Simulation summary

crystal; symmetry; case; theory; remark; result
added Fe atom in a-Si3N4; -; charge 0, mean over cells; DFT-r2SCAN; "a learned potential made the glass; charge or spin leaves the guest in some cells"; "Bader charge of Fe at the transition state of migration 0.61 e; total spin moment at the transition state (TS) of the hop 3 μ_B; distance between Fe and the closest neighboring atom in the activated state of migration 1.96 Å; elastic strain energy of the glass network at the migration transition state 3.53 eV"
hexagonal titanium diboride; #191; Fe_B center; DFT-r2SCAN; -; "Bader charge on Fe -0.72 e; atomic magnetic moment of iron 1.20 μ_B; relaxation volume ΔV_rel 10.2 Å^3; shortest iron-boron distance 1.89 Å; shortest iron-titanium distance 2.40 Å"